Calculated properties

We ran DFT (PBEsol) on BST 50/50 (BaSrTi2O6) in P4/mmm ((1,1) superlattice) and found that its me* is 0.56 m_0.

When Co1 Cu4 Ni1 Sn2 in C2/m ((2,2) superlattice) is calculated with DFT (PBE), the ΔEf is 0.00 eV atom⁻¹.

We ran DFT (PBEsol) on Al1 Ga1 In2 O6 in P-6m2 ((1,1) superlattice) and found that its ΔEf is -2.10 eV atom⁻¹.

When germanium (Ge) is calculated with WC, the calculated band gap is 0.00 eV.